Computed values

compound  method  E_c(In₀.₁₂₅Al₀.₄₃₇₅Ga₀.₄₃₇₅N) - E_c(In₀.₁₂₅Al₀.₆₂₅Ga₀.₂₅N) [eV]  calculated bandgap of In₀.₁₂₅Al₀.₆₂₅Ga₀.₂₅N [eV]  calculated bandgap of In₀.₁₂₅Al₀.₄₃₇₅Ga₀.₄₃₇₅N [eV]
In0.125Al0.625Ga0.25N/In0.125Al0.4375Ga0.4375N on GaN(0001)  HSE06 + SOC  -0.250  3.817  3.548